First-principles data

## B-Ta2O5 (001) surface, film thickness 10.7 Å
DFT (r2SCAN) results
VBM depth below vacuum: 8.72 eV

## monoclinic Mo2S3Te (#12), 2D sheet, 3 monolayers
r²SCAN+D3(BJ)-ATM results
remark: doubtful
electron affinity (EA): 3.77 eV

## tetragonal Zn2CoFeHf8 (#139)
DFT (r2SCAN) results
longitudinal sound speed in the polycrystalline material: 4.092 km s⁻¹
vt (polycrystal): 2.259 km s⁻¹
Debye temperature from elastic constants: 282.9 K

## tetragonal Sr4SbP2 (#122), germanium substitutional on antimony, 1 in every 4 substituted
SevenNet-l3i5 (machine-learned potential) results
energy of substitution: 1.59 eV

## triclinic Sn3CuSr3 (#2)
optPBE-vdW results
D(E) averaged from about 0.4 eV below to about 0.4 eV above EF: 0.365 states/eV per atom

## tetragonal PbAgSeF (101) surface (#129), film thickness 11.2 Å
hybrid DFT (HSE06) results
calculated band gap Eg: 1.81 eV

## cubic BaSnO3 (Pm-3m), W substituting for Ba, 1 in 7
DD-r²SCANH results
remark: doubtful: the moment doesn't fit the electron count, so bands are partly filled on this k-mesh
calculated largest energy gap near the Fermi level: 1.830 eV
calculated occupied-unoccupied gap: 0.000 eV
total spin magnetic moment of the cell: 3.25 μB
max. atomic spin moment ms: 1.613 μB
experiment: undoped BaSnO3 (cubic perovskite, Pm-3m): band gap 2.99 eV (single crystal, 297 K, indirect, optical transmission)

## Pb2SnBr6 (R-3m), neutral Sn vacancy, 36-atom cell
rVV10 results
calculated occupied-unoccupied gap: 0.763 eV